Simulation summary

With LAK on r2SCAN geometries, we obtain for an O atom (bonded to 1 In, 1 Ga and 1 Zn; 3.95 Å from the defect) at an O vacancy holding one H (charge -1; as H on metal; the missing O was bonded to 3 In and 1 Ga; nearest metals Zn at 1.4 Å, In at 1.8 Å, In at 2.3 Å, Ga at 3.0 Å and Ga at 3.5 Å) in low-density a-InGaZnO4 (ρ = 5.53 g/cm³) (remark: such values missed their lab check; a learned potential made the glass; metals trap two of the electrons, and in HSE06 such forms are almost never as stable as charge +1; includes a lasting rearrangement of the glass) a ¹⁷O QCC (C_Q) of 4.46 MHz.